Computed values

rev-vdW-DF2 predicts that adsorbed SiH$_3$ on the silicon-terminated (111) surface of C54-phase TiSi$_2$ already bearing 6.6 iodine adatoms per square nanometer (1.36 nm² surface supercell) (remark: the surface itself rearranges) has a nearest-neighbour distance from adsorbate Si to surface Si of 2.42 angstrom, a nearest-neighbour Si_ads–Ti_surf distance of 2.83 angstrom, a nearest-neighbour H_ads–Ti_surf distance of 1.88 angstrom and a longest Si–H bond in the adsorbed species of 1.58 angstrom.
rev-vdW-DF2 gives SiH$_3$SiH$_2$SiH$_2$/Si-terminated Mo$_3$Si(110) with an F precoverage of 14.8 nm⁻² (1.35 nm² surface supercell) (remark: the surface itself rearranges; the layer rearranges into a lower form than its reference; the layer has a lower arrangement that the search missed; may include a further rebuilding of the surface) a nearest-neighbour distance from adsorbate Si to surface Si of 2.62 angstrom, a nearest-neighbour Si_ads–Mo_surf distance of 2.67 angstrom, a nearest-neighbour H_ads–Mo_surf distance of 1.88 angstrom, a longest Si–H bond in the adsorbed species of 1.64 angstrom and a maximum Si–Si bond distance in the adsorbate of 2.37 angstrom.